Simulation summary

- amorphous Si92O8 at 2.261 g/cm³: r2SCAN+rVV10 (remark: a learned potential made the glass) scalar pressure P -0.9 GPa
- amorphous boron-carbon (5 at.% B and 95 at.% C, mass density 3.021 g cm⁻³): r2SCAN+rVV10 (remark: a learned potential made the glass) scalar pressure P 0.8 GPa